Computed values

Fe7Co8In (Pm-3m), double counting: fixed, bands: r2scan, kelvin: 600 | r²SCAN+DMFT at 600 K with a fixed double counting, paramagnetic | paramagnet's gap by DMFT 0.0 eV | paramagnet's largest lasting local moment along one axis by DMFT 2.48 μB | largest instantaneous local moment along one axis by DMFT 2.72 μB
Fe4CuAl5 (P4/m), double counting: fixed, bands: r2scan, kelvin: 600 | r²SCAN+DMFT at 600 K with a fixed double counting, paramagnetic | paramagnet's gap by DMFT 0.0 eV | paramagnet's largest lasting local moment along one axis by DMFT 0.82 μB | largest instantaneous local moment along one axis by DMFT 1.78 μB
Ca3LaNiTi2N6 (I4mm), u: 4.5, j: 0.93, double counting: fixed, bands: pbesol, kelvin: 600 | PBEsol+DMFT at 600 K with U = 4.5 eV, J = 0.93 eV and a fixed double counting, paramagnetic | paramagnet's gap by DMFT 0.0 eV | mass enhancement by DMFT 2.12 | electronic heat capacity coefficient γ by DMFT, per formula unit 36.5 mJ/(mol K²) | paramagnet's largest lasting local moment along one axis by DMFT 0.58 μB | largest instantaneous local moment along one axis by DMFT 1.14 μB
MnBe3 (Pmm2) | PBEsol+DMFT at 600 K with a fixed double counting, paramagnetic | paramagnet's gap by DMFT 0.0 eV | mass enhancement by DMFT 2.37 | electronic heat capacity coefficient γ by DMFT, per formula unit 10.9 mJ/(mol K²) | largest instantaneous local moment along one axis by DMFT 2.31 μB | paramagnet's largest lasting local moment along one axis by DMFT 1.20 μB
Ni2Pd6Ag (I4/mmm), u: 7.0, double counting: fixed, bands: r2scan, kelvin: 600 | r²SCAN+DMFT at 600 K with U = 7 eV and a fixed double counting, paramagnetic | paramagnet's gap by DMFT 0.0 eV | paramagnet's largest lasting local moment along one axis by DMFT 0.70 μB | largest instantaneous local moment along one axis by DMFT 1.07 μB
Mn3AlC (Pm-3m), double counting: fixed, bands: pbesol, kelvin: 600 | PBEsol+DMFT at 600 K with a fixed double counting, paramagnetic | paramagnet's gap by DMFT 0.0 eV | paramagnet's largest lasting local moment along one axis by DMFT 2.10 μB | largest instantaneous local moment along one axis by DMFT 2.77 μB
Ti3Mo2Mn4Al3C6 (Cmcm), j: 0.9, double counting: fixed, bands: r2scan, kelvin: 600 | r²SCAN+DMFT at 600 K with J = 0.9 eV and a fixed double counting, paramagnetic | paramagnet's gap by DMFT 0.0 eV | paramagnet's largest lasting local moment along one axis by DMFT 0.99 μB | largest instantaneous local moment along one axis by DMFT 2.22 μB
KLi2BaNb2As4 (P-4m2), double counting: fixed, bands: r2scan, kelvin: 600 | r²SCAN+DMFT at 600 K with a fixed double counting, paramagnetic | paramagnet's gap by DMFT 0.0 eV | mass enhancement by DMFT 1.22 | electronic heat capacity coefficient γ by DMFT, per formula unit 23.1 mJ/(mol K²) | paramagnet's largest lasting local moment along one axis by DMFT 0.38 μB | largest instantaneous local moment along one axis by DMFT 1.77 μB
Hf5Co8Rh2In5 (I4/m), double counting: fixed, bands: r2scan, kelvin: 600 | r²SCAN+DMFT at 600 K with a fixed double counting, paramagnetic | paramagnet's gap by DMFT 0.0 eV | paramagnet's largest lasting local moment along one axis by DMFT 0.49 μB | largest instantaneous local moment along one axis by DMFT 1.44 μB
LiV3Rh4Sb3Te (P-43m), double counting: fixed, bands: pbesol, kelvin: 600 | PBEsol+DMFT at 600 K with a fixed double counting, paramagnetic | paramagnet's gap by DMFT 0.0 eV | mass enhancement by DMFT 1.56 | electronic heat capacity coefficient γ by DMFT, per formula unit 35.9 mJ/(mol K²) | paramagnet's largest lasting local moment along one axis by DMFT 0.63 μB | largest instantaneous local moment along one axis by DMFT 2.00 μB
Heusler Co2FeIn (Fm-3m), double counting: fixed, bands: r2scan, kelvin: 600 | r²SCAN+DMFT at 600 K with a fixed double counting, paramagnetic | paramagnet's gap by DMFT 0.0 eV | paramagnet's largest lasting local moment along one axis by DMFT 2.68 μB | largest instantaneous local moment along one axis by DMFT 2.87 μB
ScNbFe2SiP (P4/nmm), double counting: fixed, bands: r2scan, kelvin: 600 | r²SCAN+DMFT at 600 K with a fixed double counting, paramagnetic | paramagnet's gap by DMFT 0.0 eV | paramagnet's largest lasting local moment along one axis by DMFT 1.23 μB | largest instantaneous local moment along one axis by DMFT 2.04 μB
TiMn2GaC2 (P63/mmc), double counting: fixed, bands: r2scan, kelvin: 600 | r²SCAN+DMFT at 600 K with a fixed double counting, paramagnetic | paramagnet's gap by DMFT 0.0 eV | paramagnet's largest lasting local moment along one axis by DMFT 1.30 μB | largest instantaneous local moment along one axis by DMFT 2.25 μB
PrYCr4Si4 (P4/mmm), double counting: fixed, bands: r2scan, kelvin: 600 | r²SCAN+DMFT at 600 K with a fixed double counting, paramagnetic (remark: 4f levels left out; 4f moments left out) | paramagnet's gap by DMFT 0.0 eV | lasting local moment by DMFT 1.95 μB | instantaneous local moment by DMFT 2.74 μB
Cr5B2As (I4/mcm), double counting: fixed, bands: r2scan, kelvin: 600 | r²SCAN+DMFT at 600 K with a fixed double counting, paramagnetic | paramagnet's gap by DMFT 0.0 eV | mass enhancement by DMFT 1.42 | electronic heat capacity coefficient γ by DMFT, per formula unit 32.8 mJ/(mol K²) | paramagnet's largest lasting local moment along one axis by DMFT 0.44 μB | largest instantaneous local moment along one axis by DMFT 2.00 μB
β-CoAl, double counting: fixed, bands: r2scan, kelvin: 600 | r²SCAN+DMFT at 600 K with a fixed double counting, paramagnetic | paramagnet's gap by DMFT 0.0 eV | mass enhancement by DMFT 1.37 | electronic heat capacity coefficient γ by DMFT, per formula unit 1.8 mJ/(mol K²) | paramagnet's largest lasting local moment along one axis by DMFT 0.13 μB | largest instantaneous local moment along one axis by DMFT 1.28 μB [experimental value: CoAl (Pm-3m): band gap = 0 eV (metallic, no gap)]